Simulation summary

We ran r2SCAN on FePdNi<sub>4</sub>(1 0 0) (C2/m) (d<sub>slab</sub> = 11.3 Å) and found that its mean nearest-neighbour distance is 2.449 Å, its z<sub>max</sub> − z<sub>min</sub> of the slab's atomic positions is 9.977 Å and its shortest interatomic contact is 2.379 Å.
We ran r2SCAN on SnSi<sub>4</sub>C<sub>2</sub>Ge<sub>3</sub>(1 0 0) (Imm2) (d<sub>slab</sub> = 5.2 Å) and found that its mean nearest-neighbour distance is 2.049 Å, its z<sub>max</sub> − z<sub>min</sub> of the slab's atomic positions is 4.566 Å and its shortest interatomic contact is 1.793 Å.
We ran PBEsol on TiCo<sub>3</sub>(0001) (P6<sub>3</sub>/mmc) (d<sub>slab</sub> = 6.2 Å) and found that its mean nearest-neighbour distance is 2.474 Å, its z<sub>max</sub> − z<sub>min</sub> of the slab's atomic positions is 4.035 Å and its shortest interatomic contact is 2.470 Å.
When IrGaAl<sub>4</sub>(0 1 0) (I4<sub>1</sub>/amd) (d<sub>slab</sub> = 6.3 Å) is calculated with r2SCAN, the mean nearest-neighbour distance is 2.484 Å, the z<sub>max</sub> − z<sub>min</sub> of the slab's atomic positions is 4.672 Å and the shortest interatomic contact is 2.447 Å.
We ran PBEsol on AgFeO<sub>2</sub>(0 0 1) (C2/c) (d<sub>slab</sub> = 9.9 Å) and found that its mean nearest-neighbour distance is 1.933 Å, its z<sub>max</sub> − z<sub>min</sub> of the slab's atomic positions is 8.304 Å and its shortest interatomic contact is 1.834 Å.
We ran PBEsol on a film with its surfaces parallel to the (001) planes of Pt<sub>2</sub>SnBi (~15 Å slab cut parallel to {10-10} of the hexagonal parent structure, with P occupying the outermost Bi sites) and found that its mean nearest-neighbour distance is 2.680 Å, its out-of-plane distance between the outermost atoms is 12.09 Å and its separation between a replacement atom and the closest atom in the rest of the thin film is 2.571 Å.
We ran PBEsol on the (11-20) surface of SrCaZn2Sn2 (P3m1) (7.0 Å film) and found that its mean nearest-neighbour distance is 2.901 Å, its z<sub>max</sub> − z<sub>min</sub> of the slab's atomic positions is 5.007 Å and its shortest interatomic contact is 2.695 Å.
When a film with its surfaces parallel to the (110) planes of Zr<sub>5</sub>NO<sub>2</sub> (~10 Å thick, indexed on the ordered crystal's axes, outermost O replaced by Se) is calculated with PBEsol, the mean nearest-neighbour distance is 2.194 Å, the out-of-plane distance between the outermost atoms is 10.15 Å and the separation between a replacement atom and the closest atom in the rest of the thin film is 2.570 Å.
We ran r2SCAN on In<sub>4</sub>GaAs<sub>2</sub>Sb<sub>3</sub>(1 0 0) (Imm2) (d<sub>slab</sub> = 6.7 Å) and found that its mean nearest-neighbour distance is 2.671 Å, its z<sub>max</sub> − z<sub>min</sub> of the slab's atomic positions is 5.191 Å and its shortest interatomic contact is 2.451 Å.
When the (010) surface of Li2PtO3 (C2/m) (13.5 Å film) is calculated with r2SCAN, the mean nearest-neighbour distance is 2.005 Å, the z<sub>max</sub> − z<sub>min</sub> of the slab's atomic positions is 12.34 Å and the shortest interatomic contact is 1.847 Å.
When BaPdSi(0 0 1) (P2<sub>1</sub>3) (d<sub>slab</sub> = 6.6 Å) is calculated with r2SCAN, the mean nearest-neighbour distance is 2.587 Å, the z<sub>max</sub> − z<sub>min</sub> of the slab's atomic positions is 5.170 Å and the shortest interatomic contact is 2.303 Å.
We ran r2SCAN on the (001) surface of B19 VPt (Pmma) (19.0 Å film) and found that its mean nearest-neighbour distance is 2.659 Å, its z<sub>max</sub> − z<sub>min</sub> of the slab's atomic positions is 17.26 Å and its shortest interatomic contact is 2.640 Å.